The (001) surface of ZrTiO4 (P21212) (11.4 Å film) was studied in optB88-vdW, where its electron affinity χ equals 2.36 eV.